Calculations on aluminium monoxycarbide (I-42d) with r2SCAN meta-GGA yield a lattice vibrational free energy at 50 K of 88 meV atom⁻¹, a lattice vibrational free energy at 100 K of 88 meV atom⁻¹, a lattice vibrational free energy at 200 K of 84 meV atom⁻¹, a lattice vibrational free energy at 298 K of 74 meV atom⁻¹, a lattice vibrational free energy at 600 K of 13 meV atom⁻¹ and a lattice vibrational free energy at 1000 K of -122 meV atom⁻¹.
With r²SCAN+U, we obtain for weberite-type Ag2CrF7Ni a lattice vibrational free energy at 50 K of 46 meV atom⁻¹, a lattice vibrational free energy at 100 K of 43 meV atom⁻¹, a lattice vibrational free energy at 200 K of 27 meV atom⁻¹, a lattice vibrational free energy at 298 K of 3 meV atom⁻¹, a lattice vibrational free energy at 600 K of -113 meV atom⁻¹ and a lattice vibrational free energy at 1000 K of -323 meV atom⁻¹.
With r2SCAN meta-GGA, we obtain for BiO3Y (R-3) a lattice vibrational free energy at 50 K of 50 meV atom⁻¹, a lattice vibrational free energy at 100 K of 47 meV atom⁻¹, a lattice vibrational free energy at 200 K of 34 meV atom⁻¹, a lattice vibrational free energy at 298 K of 12 meV atom⁻¹, a lattice vibrational free energy at 600 K of -95 meV atom⁻¹ and a lattice vibrational free energy at 1000 K of -295 meV atom⁻¹.
With r²SCAN+rVV10, we obtain for double perovskite dicesium sodium yttrium hexachloride a lattice vibrational free energy at 50 K of 22 meV atom⁻¹, a lattice vibrational free energy at 100 K of 14 meV atom⁻¹, a lattice vibrational free energy at 200 K of -15 meV atom⁻¹, a lattice vibrational free energy at 298 K of -55 meV atom⁻¹, a lattice vibrational free energy at 600 K of -221 meV atom⁻¹ and a lattice vibrational free energy at 1000 K of -501 meV atom⁻¹.